Calculated properties

Q: What does a collision-limit estimate on ωB97M(2)//PBE0-D3(BJ) give for the gas-phase reaction Si(SiMe3)(OMe)3 → Si(OMe)3 + SiMe3 (remark: not checked against measurements)?
A: The upper-limit estimate of log10(k∞ / s⁻¹) at T = 200 °C is -18.7, the upper-limit estimate of log10(k∞ / s⁻¹) at T = 300 °C is -12.1 and the upper-limit estimate of log10(k∞ / s⁻¹) at T = 400 °C is -7.4.

Q: What does PBEsol ΔSCF on HSE06 geometries give for the mean line of the regular Si atoms inside the amorphous SiO2 on the channel's upper face in a stack of La-doped HfO2/SiO2 on Si(001) (remark: one small model of the interface; includes this model's interface dipole)?
A: The Si 2p core-level binding energy referenced to the VBM of silicon and calibrated against one experimental peak is 103.09 eV.

Task: estimate the PBEsol ΔSCF on r2SCAN+rVV10 geometries result for a surface Ru atom (bonded to 9 Ru, and to As of the adsorbate; 1.2 Å below the adsorbate-free surface's top heavy atom) beside intact adsorbed AsH3 on Ru(0001)-p(2×2)-O (θ = 1/4, hcp sites) (surface coverage 0.99 nm⁻²) (remark: its lab check passed, but had no case like this; at best metastable, as a reacted form is lower).
Answer: Fermi-referenced Ru 3d5/2 XPS binding energy calibrated to a single measured peak 279.66 eV and Ru 3d5/2 CLS relative to the substrate component -0.33 eV

Task: estimate the hybrid DFT (HSE06) result for Cl on C's site next to interstitial O in 4H-SiC (space group P63mc) (in its lowest form at each charge) (remark: not checked against measurements).
Answer: lowest principal elastic dipole moment at charge 0 (positive sign: defect expands the lattice) 21.8 eV, P2 (q = 0), elastic dipole tensor eigenvalue with P1 ≤ P2 ≤ P3 (positive for expansion) 27.5 eV and largest principal value of the elastic dipole tensor in charge state 0 (positive for lattice expansion) 32.2 eV

Q: What does detailed balance with unit sticking on RPBE//rev-vdW-DF2 give for Al(CH3)I2 adsorbed on Al/Sc-terminated Al3Sc(111) (remark: the same calculation in rev-vdW-DF2 missed its lab check on binding energies)?
A: The log10(kd/s⁻¹) for desorption at 200 °C is 6.1, the log10(kd/s⁻¹) for desorption at 300 °C is 8.0 and the log10(kd/s⁻¹) for desorption at 400 °C is 9.3.

Q: What does r2SCAN-D4/SMD//B3LYP-D4 give for HF2⁻-induced splitting of Ge(SiH3)F2-SiH3 (SiGe model cluster) at its Ge–Si bond under aqueous conditions (plus 3 explicit H2O, etchant conc. 1 M, proceeding associatively) (remark: this method missed its lab check; the change with temperature is unreliable; B3LYP-D4 and ωB97M-V disagree, so the saddle may be misplaced; ωB97M-V's barriers for Ge and SiGe are far above those from measured etch rates)?
A: The log10(k_Eyring/s⁻¹) per bond at 80 °C with 1 mol/L etchant is -7.8.

Q: What does CCSD(T)//ωB97X-D3(BJ) give for gaseous Zr(OMe) (name: methoxozirconium) (remark: not checked against measurements)?
A: The vertical ionization energy is 6.17 eV, the adiabatic ionization energy is 6.13 eV, the vertical first electron affinity is 0.22 eV, the adiabatic electron affinity Eea is 0.33 eV and the VDE of the anion is 0.45 eV.

Task: estimate the r2SCAN+rVV10 result for a Mo atom (bonded to 6 F) of gaseous molybdenum hexafluoride (MoF6) (one molecule in free space).
Answer: Mo–F bond length 1.83 Å

Q: What does PBEsol ΔSCF on r2SCAN+rVV10 geometries give for a surface Ru atom (bonded to H, 6 Al and 4 Ru, and to C of the adsorbate; level with the adsorbate-free surface's top heavy atom; one of 2 alike) beside intact adsorbed CoCp2 on clean RuAl(110) (surface coverage 1.00 nm⁻²) (remark: its lab check passed, but had no case like this; partly dissociated, with a bond stretched by over 18%; its calibration, in a metal, may not carry over; at best metastable, as a reacted form is lower)?
A: The Fermi-referenced Ru 3d5/2 XPS binding energy calibrated to a single measured peak is 278.96 eV.

Task: estimate the dielectric-dependent range-separated hybrid r2SCAN result for substitutional P on the S site of freestanding single-layer Janus MoSSe (2H phase) (remark: a charge is only barely stable; such values missed their lab check).
Answer: (+1/0) charge transition level above the VBM 0.07 eV, (+1/0) charge transition level below the CBM 2.52 eV and position of the +1/0 defect transition level relative to E_vac -6.26 eV

Task: estimate the rev-vdW-DF2 result for an ordered monolayer of the carboxylic acid C7H6O2 (R-COOH → RCOO* + H*, R = phenyl, H* on a surface anion) on bare (-111)-oriented monoclinic ZrO2 surface (Γ = 4.51 molecules nm⁻², 2/cell) (remark: not checked against measurements).
Answer: reaction energy per molecule relative to the uncoated surface and gas-phase molecules (negative = favorable) -2.23 eV and monolayer formation energy per unit area from the uncoated surface and the gas (negative if favourable) -10.0 eV/nm²

Task: estimate the B2GP-PLYP-D3(BJ)//ωB97X-D3(BJ) result for the gas-phase dissociative electron attachment e⁻ + Ir(hfac) → Ir + hfac⁻ (hfac: hexafluoroacetylacetonato) (remark: not checked against measurements; includes a large, rough spin-orbit shift).
Answer: 0 K thermochemical threshold energy -0.44 eV